Computed values

Crystal & Space group & Case & Functional & Remark & Highest Γ-point phonon frequency [cm-1] \\
\hline
barium magnesium copper phosphide (Ba$_{3}$Mg$_{2}$Cu$_{2}$P$_{4}$) & P$\bar{3}$m1 & - & DFT (PBEsol) & without LO-TO splitting & 324 \\
AlIn$_{3}$P$_{2}$AsSb & P1 & +1% uniaxial strain parallel to [010] & DFT (r2SCAN) & without LO-TO splitting & 403 \\